DFT results

With vdW-DF2, we obtain for bismuth tetroxide(001) (space group C2/c) (t_film = 9.3 Å) an electron work function of 6.82 eV. With SOGGA, we obtain for a slab model of the (10-10) surface of YAgSn (thickness ≈ 8 Å, Zn substituted for the outermost Ag) an electron work function of 4.52 eV. Calculations on VWTaC3(11-20) (space group P3m1) (t_film = 6.1 Å) with rev-vdW-DF2 yield an electron work function of 4.70 eV. Calculations on TaRh2(010) (space group Cmmm) (t_film = 17.9 Å) with MVS yield an electron work function of 4.70 eV.